Simulation summary

| Formula | Symmetry | System | Method | Remark | Result |
|---|---|---|---|---|---|
| cubic SrTiO3 | Pm-3m | electrons in the conduction band | HSE06 with spin–orbit coupling | - | (S²σ/τ)_max at T = 300 K subject to abs(S) ≥ 100 μV/K 22 ×10¹⁰ W/(m K² s) |
| PtSe | P42/mmc | electrons in the conduction band | r2SCAN with spin–orbit coupling | The undoped crystal's own electrons and holes change the coefficient by 10 μV/K or more up to 10¹⁸ per cm³ at 300 K, up to 10¹⁹ at 600 K and up to 10²⁰ at 900 K, and the second set's often at heavier doping and lower temperature too. Those values, of which some even have their sign reversed, hang on the gap, and on giving electrons and holes the same relaxation time. r2SCAN usually makes a gap too narrow. HSE06 gives these bands a gap of 1.07 eV | (S²σ/τ)_max at T = 300 K subject to abs(S) ≥ 100 μV/K 3.8 ×10¹⁰ W/(m K² s); (S²σ/τ)_max at T = 600 K subject to abs(S) ≥ 100 μV/K 11 ×10¹⁰ W/(m K² s); (S²σ/τ)_max at T = 900 K subject to abs(S) ≥ 100 μV/K 38 ×10¹⁰ W/(m K² s) |
| Sr2CuGaO3S | P4/nmm | electrons in the conduction band | r2SCAN with spin–orbit coupling | - | peak thermoelectric power factor per relaxation time at 300 K 2.3 ×10¹⁰ W/(m K² s); peak thermoelectric power factor per relaxation time at 600 K 5.9 ×10¹⁰ W/(m K² s); peak thermoelectric power factor per relaxation time at 900 K 9.5 ×10¹⁰ W/(m K² s) |
| Ca2AgSi3 | Fmmm | electrons | HSE06 with spin–orbit coupling | - | peak thermoelectric power factor per relaxation time at 300 K 0.12 ×10¹⁰ W/(m K² s); peak thermoelectric power factor per relaxation time at 600 K 1.2 ×10¹⁰ W/(m K² s); peak thermoelectric power factor per relaxation time at 900 K 4.1 ×10¹⁰ W/(m K² s) |
| MgSn(PO4)2 | C2/m | electrons in the conduction band | r2SCAN with spin–orbit coupling | - | peak thermoelectric power factor per relaxation time at 300 K 3.1 ×10¹⁰ W/(m K² s); peak thermoelectric power factor per relaxation time at 600 K 8.4 ×10¹⁰ W/(m K² s); peak thermoelectric power factor per relaxation time at 900 K 15 ×10¹⁰ W/(m K² s) |
| Sr3Ge2N2 | P21/m | electrons in the conduction band | r2SCAN with spin–orbit coupling | The undoped crystal's own electrons and holes change the coefficient by 10 μV/K or more up to 10²¹ per cm³ at 300 K, up to 10²¹ at 600 K and up to 10²¹ at 900 K, and the second set's often at heavier doping and lower temperature too. Those values hang on the overlap, and on giving electrons and holes the same relaxation time. r2SCAN can close a real gap. HSE06 gives these bands no gap | peak thermoelectric power factor per relaxation time at 300 K 0.12 ×10¹⁰ W/(m K² s); peak thermoelectric power factor per relaxation time at 600 K 0.51 ×10¹⁰ W/(m K² s); peak thermoelectric power factor per relaxation time at 900 K 1.3 ×10¹⁰ W/(m K² s) |
| Cs3TbF6 | Fm-3m | positive charge carriers (holes) | r2SCAN with spin–orbit coupling | - | peak thermoelectric power factor per relaxation time at 300 K 38 ×10¹⁰ W/(m K² s); peak thermoelectric power factor per relaxation time at 600 K 71 ×10¹⁰ W/(m K² s); peak thermoelectric power factor per relaxation time at 900 K 79 ×10¹⁰ W/(m K² s) |
| DyCuOSe | P4/nmm | electrons in the conduction band | r2SCAN with spin–orbit coupling | - | (S²σ/τ)_max at T = 600 K subject to abs(S) ≥ 100 μV/K 5.7 ×10¹⁰ W/(m K² s) |
| Cd2SnSiAs4 | I-4 | electrons | HSE06 with spin–orbit coupling | - | (S²σ/τ)_max at T = 900 K subject to abs(S) ≥ 100 μV/K 4.9 ×10¹⁰ W/(m K² s) |
| Bi3SbS6 | P21/m | holes | r2SCAN with spin–orbit coupling | The undoped crystal's own electrons and holes change the coefficient by 10 μV/K or more up to 10¹⁹ per cm³ at 900 K, and the second set's often at heavier doping and lower temperature too. Those values, of which some even have their sign reversed, hang on the gap, and on giving electrons and holes the same relaxation time. r2SCAN usually makes a gap too narrow. HSE06 gives these bands a gap of 1.19 eV | peak thermoelectric power factor per relaxation time at 300 K 8.9 ×10¹⁰ W/(m K² s); peak thermoelectric power factor per relaxation time at 600 K 17 ×10¹⁰ W/(m K² s); peak thermoelectric power factor per relaxation time at 900 K 22 ×10¹⁰ W/(m K² s) |
| Cu2CdGeSe2S2 | Fmm2 | electrons in the conduction band | HSE06 with spin–orbit coupling | - | (S²σ/τ)_max at T = 300 K subject to abs(S) ≥ 100 μV/K 1.5 ×10¹⁰ W/(m K² s); (S²σ/τ)_max at T = 600 K subject to abs(S) ≥ 100 μV/K 4.1 ×10¹⁰ W/(m K² s); (S²σ/τ)_max at T = 900 K subject to abs(S) ≥ 100 μV/K 11 ×10¹⁰ W/(m K² s) |
| Sr2GeSe4 | Ama2 | positive charge carriers (holes) | r2SCAN with spin–orbit coupling | - | peak thermoelectric power factor per relaxation time at 300 K 11 ×10¹⁰ W/(m K² s); peak thermoelectric power factor per relaxation time at 600 K 18 ×10¹⁰ W/(m K² s); peak thermoelectric power factor per relaxation time at 900 K 20 ×10¹⁰ W/(m K² s) |
| CaMgGe2O6 | C2/c | positive charge carriers (holes) | HSE06 with spin–orbit coupling | - | peak thermoelectric power factor per relaxation time at 300 K 13 ×10¹⁰ W/(m K² s); peak thermoelectric power factor per relaxation time at 600 K 23 ×10¹⁰ W/(m K² s); peak thermoelectric power factor per relaxation time at 900 K 24 ×10¹⁰ W/(m K² s) |
| SrAlSiN3 | P21 | positive charge carriers (holes) | r2SCAN with spin–orbit coupling | - | peak thermoelectric power factor per relaxation time at 300 K 6.0 ×10¹⁰ W/(m K² s); peak thermoelectric power factor per relaxation time at 600 K 17 ×10¹⁰ W/(m K² s); peak thermoelectric power factor per relaxation time at 900 K 28 ×10¹⁰ W/(m K² s) |
| chalcopyrite ZnSnP2 | I-42d | electrons | r2SCAN with spin–orbit coupling | - | peak thermoelectric power factor per relaxation time at 300 K 23 ×10¹⁰ W/(m K² s); peak thermoelectric power factor per relaxation time at 600 K 73 ×10¹⁰ W/(m K² s); peak thermoelectric power factor per relaxation time at 900 K 130 ×10¹⁰ W/(m K² s) |
| SrPt4P6 | C2/c | electrons in the conduction band | r2SCAN with spin–orbit coupling | The undoped crystal's own electrons and holes change the coefficient by 10 μV/K or more up to 10¹⁸ per cm³ at 600 K and up to 10¹⁹ at 900 K, and the second set's often at heavier doping and lower temperature too. Those values hang on the gap, and on giving electrons and holes the same relaxation time. r2SCAN usually makes a gap too narrow. HSE06 gives these bands a gap of 0.84 eV | (S²σ/τ)_max at T = 300 K subject to abs(S) ≥ 100 μV/K 5.5 ×10¹⁰ W/(m K² s); (S²σ/τ)_max at T = 600 K subject to abs(S) ≥ 100 μV/K 18 ×10¹⁰ W/(m K² s) |
| ordered Hg0.5Zn0.5S | P-4m2 | positive charge carriers (holes) | r2SCAN with spin–orbit coupling | The undoped crystal's own electrons and holes change the coefficient by 10 μV/K or more up to 10¹⁸ per cm³ at 900 K, and the second set's often at heavier doping and lower temperature too. Those values hang on the gap, and on giving electrons and holes the same relaxation time. r2SCAN usually makes a gap too narrow. HSE06 gives these bands a gap of 1.54 eV | (S²σ/τ)_max at T = 300 K subject to abs(S) ≥ 100 μV/K 8.4 ×10¹⁰ W/(m K² s) |
| Na2Mg(CO3)2 | R-3 | positive charge carriers (holes) | HSE06 with spin–orbit coupling | The holes are so heavy that they may hop rather than move in bands, which the calculation assumes | peak thermoelectric power factor per relaxation time at 300 K 5.5 ×10¹⁰ W/(m K² s); peak thermoelectric power factor per relaxation time at 600 K 4.1 ×10¹⁰ W/(m K² s); peak thermoelectric power factor per relaxation time at 900 K 3.2 ×10¹⁰ W/(m K² s) |
| TiS5 | Cmcm | holes | r2SCAN with spin–orbit coupling | The undoped crystal's own electrons and holes change the coefficient by 10 μV/K or more up to 10¹⁹ per cm³ at 300 K, up to 10¹⁹ at 600 K and up to 10²⁰ at 900 K, and the second set's often at heavier doping and lower temperature too. Those values, of which some even have their sign reversed, hang on the gap, and on giving electrons and holes the same relaxation time. r2SCAN usually makes a gap too narrow. HSE06 gives these bands a gap of 0.06 eV | peak thermoelectric power factor per relaxation time at 300 K 8.9 ×10¹⁰ W/(m K² s); peak thermoelectric power factor per relaxation time at 600 K 12 ×10¹⁰ W/(m K² s); peak thermoelectric power factor per relaxation time at 900 K 18 ×10¹⁰ W/(m K² s) |
| Mg2ScSbO6 | R3 | electrons | HSE06 with spin–orbit coupling | - | (S²σ/τ)_max at T = 300 K subject to abs(S) ≥ 100 μV/K 2.8 ×10¹⁰ W/(m K² s); (S²σ/τ)_max at T = 600 K subject to abs(S) ≥ 100 μV/K 7.7 ×10¹⁰ W/(m K² s) |
| SrMgCr2O8 | P-3m1 | electrons in the conduction band | HSE06 with spin–orbit coupling | The electrons are so heavy that they may hop rather than move in bands, which the calculation assumes | peak thermoelectric power factor per relaxation time at 300 K 18 ×10¹⁰ W/(m K² s); peak thermoelectric power factor per relaxation time at 600 K 18 ×10¹⁰ W/(m K² s); peak thermoelectric power factor per relaxation time at 900 K 16 ×10¹⁰ W/(m K² s) |
| MgGaAlSe4 | I-4 | positive charge carriers (holes) | HSE06 with spin–orbit coupling | - | peak thermoelectric power factor per relaxation time at 300 K 15 ×10¹⁰ W/(m K² s); peak thermoelectric power factor per relaxation time at 600 K 34 ×10¹⁰ W/(m K² s); peak thermoelectric power factor per relaxation time at 900 K 43 ×10¹⁰ W/(m K² s) |
| celestine (SrSO4) | Pnma | holes | r2SCAN with spin–orbit coupling | - | peak thermoelectric power factor per relaxation time at 300 K 12 ×10¹⁰ W/(m K² s); peak thermoelectric power factor per relaxation time at 600 K 17 ×10¹⁰ W/(m K² s); peak thermoelectric power factor per relaxation time at 900 K 18 ×10¹⁰ W/(m K² s) |
| BaSr5O6 | C2/m | positive charge carriers (holes) | r2SCAN with spin–orbit coupling | - | peak thermoelectric power factor per relaxation time at 300 K 30 ×10¹⁰ W/(m K² s); peak thermoelectric power factor per relaxation time at 600 K 43 ×10¹⁰ W/(m K² s); peak thermoelectric power factor per relaxation time at 900 K 46 ×10¹⁰ W/(m K² s) |